Sr$_2$MgPt$_2$Al (Ibam) by r²SCAN → Im ε$_{inter}$ at ħω = 0.5 eV 45, Im ε$_{inter}$ at ħω = 0.75 eV 28, Im ε$_{inter}$ at ħω = 1 eV 20, Im ε$_{inter}$ at ħω = 1.25 eV 21, Im ε$_{inter}$ at ħω = 1.5 eV 23, Im ε$_{inter}$ at ħω = 2 eV 15
Ni2Pt3Cu (P4/mmm) by r²SCAN → D(E$_F$) 0.82 per eV per atom
AlCm$_3$S$_6$ (Cmc2$_1$) by r²SCAN → number of 3p electrons per aluminum atom in filled states 1.6, Cm 6d orbital occupancy per atom 1.8, Cm 5f orbital occupancy per atom 7.1, occupied Cm 5f band center relative to the VBM -2.29 eV, number of 3p electrons per sulfur atom in filled states 4.7, mean energy of the filled sulfur 3p states measured from the valence band edge -2.08 eV
CuAu$_2$GeSe$_4$ (I-4) by r²SCAN → bare intraband plasma frequency ħω_p 2.65 eV, minimum Drude plasma frequency over polarization directions 2.50 eV, energy of the lowest-lying plasmon 14.57 eV, total solar absorptance of an opaque surface 67 %, daylight transmission at 10 nm thickness 62 %, width of the energy range where the principal components of Re ε differ in sign 0.00 eV
C$_2$H$_5$Cl$_3$O (Pca2$_1$) by r²SCAN with spin–orbit coupling → r²SCAN bandgap including SOC 4.80 eV
SrMn$_2$Cl$_6$ (P-31m) by r²SCAN+U+rVV10 → volume 26 A^3/atom
(H3O)UO2(HSeO3)(SeO4) (P21/c) by r²SCAN+rVV10 → V$_{zz}$(U) 99.1 ×10²¹ V/m², (V$_{xx}$ − V$_{yy}$)/V$_{zz}$ at the U site 0.24
Ca$_2$Ir$_2$InSn$_3$ (Cm) by r²SCAN → stiffness coefficient c$_{46}$ -0.2 GPa
Ta$_2$Rh$_5$Pt (Pbam) by r²SCAN → D(E$_F$) 0.55 per eV per atom
Na2(O2)Cl (C2/m) by r²SCAN → number of 3p electrons per chlorine atom in filled states 5.8, mean energy of the filled chlorine 3p states measured from the valence band edge -3.33 eV, number of 2p electrons per oxygen atom in filled states 4.3, mean energy of the filled oxygen 2p states measured from the valence band edge -4.69 eV
Sr$_2$CuCl$_6$ (P2$_1$/c) by r²SCAN+rVV10 → 300 K effective density of valence-band states N$_V$ 3.3e+20 cm⁻³, spacing between the uppermost valence band and the next one of like spin 0.00 eV, depth of the opposite-spin valence-band top below the VBM 0.17 eV
YFe$_2$Ga$_2$B (P4/mmm) by r²SCAN → real permittivity ε′ at 633 nm 3.0, imaginary part of the relative permittivity at 633 nm 14
Ba$_2$Zn$_2$As$_2$O (P6$_3$/mmc) by r²SCAN shifted to the HSE06 gap → calculated blueshift of the absorption onset from the bandgap 0.03 eV, direct absorption edge (α = 10 μm⁻¹) 2.18 eV, direct optical absorption coefficient α at λ = 589 nm 8.7 per μm, ideal PCE at 0.5 μm absorber thickness (direct transitions only) 31.7 %
HfTiNi2 (R-3m) by r²SCAN → number of 5d electrons per hafnium atom in filled states 3.2, E$_F$-referenced center of mass of the occupied Hf 5d partial DOS -2.52 eV, number of 3d electrons per titanium atom in filled states 2.9, E$_F$-referenced center of mass of the occupied Ti 3d partial DOS -2.22 eV, number of 3d electrons per nickel atom in filled states 8.8, E$_F$-referenced center of mass of the occupied Ni 3d partial DOS -2.51 eV
Cd$_2$MnS$_3$ (Cm) by r²SCAN shifted to the HSE06 gap → long-wavelength refractive index 2.26, high-frequency dielectric constant 5.13, index of refraction at 589 nm 2.40, double refraction at long wavelengths 0.024, birefringence at 589 nm 0.029, direct absorption edge (α = 1 μm⁻¹) 2.65 eV
Ba$_2$In$_4$Ga$_3$Ge (P-4m2) by r²SCAN → bare intraband plasma frequency ħω_p 4.42 eV, minimum Drude plasma frequency over polarization directions 2.06 eV, energy of the lowest-lying plasmon 11.18 eV, negative of the ratio of the real to the imaginary part of the permittivity at 633 nm 0.06, total solar absorptance of an opaque surface 38 %, daylight transmission at 10 nm thickness 19 %
SrPd$_5$Sn$_3$ (Cmcm) by r²SCAN → density of states at the Fermi level with spin-orbit coupling 0.44 per eV per atom
Tl2U3TiO12 (R-3m) by r²SCAN → hole effective mass in the ab plane 5.8 m_e, hole eff. mass (c direction) 1.4 m_e
Cu$_2$CdGeTeSe$_3$ (Cm) by HSE → calculated direct band gap 0.80 eV, calculated band-gap energy (incl. SOC) 0.68 eV, calculated direct gap E$_g$,dir with spin-orbit coupling included 0.68 eV
Tb$_2$FeSi$_2$ (C2/m) by r²SCAN → stiffness coefficient c$_{44}$ 73.2 GPa, stiffness coefficient c$_{55}$ 53.4 GPa, stiffness coefficient c$_{66}$ 78.1 GPa, stiffness coefficient c$_{15}$ -12.7 GPa, stiffness coefficient c$_{25}$ -0.6 GPa, stiffness coefficient c$_{35}$ -2.0 GPa
Ti$_2$Pt$_2$GaSb (I-42d), recoil-free γ-ray resonance absorption by antimony-121 by r²SCAN → Sb Mössbauer isomer shift with respect to InSb 2.40 mm/s, quadrupolar coupling constant at the Sb nucleus -0.57 mm/s, V$_{zz}$(Sb) 1.30 ×10²¹ V/m², (V$_{xx}$ − V$_{yy}$)/V$_{zz}$ at the Sb site 0.00
ordered TlSe$_{0.5}$S$_{0.5}$ (Fmmm) by r²SCAN+rVV10 shifted to the HSE06 gap → long-wavelength refractive index 3.12, high-frequency dielectric constant 9.71, index of refraction at 589 nm 3.77, double refraction at long wavelengths 0.200, birefringence at 589 nm 0.357, direct absorption edge (α = 1 μm⁻¹) 1.62 eV
C7H7ClCuNO2 (P21/c) by r²SCAN+rVV10 shifted to the HSE06 gap → n(589 nm) at 23° from the a axis 1.67, index of refraction at 589 nm for light polarized 16° from the c-axis 1.94, refractive index for 589 nm light polarised parallel to the b-axis 2.10
Sc(OH)Br$_2$·5H$_2$O (P-1) by r²SCAN+rVV10 shifted to the HSE06 gap → n(589 nm) at 16° from the a axis 1.60, index of refraction at 44° to the b-axis for a wavelength of 589 nm 1.63, index of refraction at 46° to the b-axis for a wavelength of 589 nm 1.68